First-principles data

HSE06+BSE run on YOBr (No. 166) finished: binding energy Eb of the lowest-energy direct exciton = 0.727 eV, RI at 589 nm (incl. excitons) = 2.030
HSE06+D3(BJ) run on CrIrTe (Cmcm) (remark: without LO-TO splitting) finished: ω_max(Γ) = 381 cm^-1
DFT-PBEsol run on ordered Ta0.5Nb0.5Mn (No. 123), fixed HfNbMn2 cell (remark: without LO-TO splitting) finished: ω_max(Γ) = 266 cm^-1
MACE-MPA-0+D3(BJ) (machine-learned potential) run on ordered Zn0.5Cd0.5HOCl (No. 156) finished: bulk modulus B = 41 GPa